Computed values

GeSi5 (I-4m2), -1% biaxial strain in the (110) plane by r2SCANh → calculated band gap Eg 1.07 eV
monoclinic ZrTi3Si3Ge (Pm), under biaxial strain of +2.4% in the (001) plane by r2SCAN → cell parameter a 5.236 angstrom, cell length b 3.788 angstrom, lattice constant c 6.567 angstrom, theoretical density 4.994 g/cm3, mean nearest-neighbour distance 2.566 angstrom, shortest Zr–X distance (X in the first shell) 2.683 angstrom
Sr2AlTaO6 (P4/mmm), +2% biaxial strain in the (001) plane by LDA → me* 0.42 m₀
trigonal S (P3_221) by HSEsol → calculated band gap Eg 2.69 eV [measured: S (Fddd): band gap = 2.5 eV]
rhombohedral ordered WSe1.5S0.5 (R3m) by r2SCAN (remark: doubtful: it includes the strain energy of another functional's geometry) → formation energy -0.68 eV/atom
TiPtSi2 (Pmmm) by r2SCAN → mean density of states in a window of roughly ±0.2 eV centred on EF 0.516 states/eV per atom, average Fermi velocity 4.920 10⁵ m/s
rhombohedral SrHfNi2Sb2 (R3m), +1% uniaxial strain parallel to [1-100] by PBEsol → volume 21.5 Å³/atom
edgarbaileyite (Hg6Si2O7), under biaxial strain of +1% in the (010) plane by PBEsol → elastic strain energy 1.738 meV/atom, average in-plane stress (tensile positive) 1.659 GPa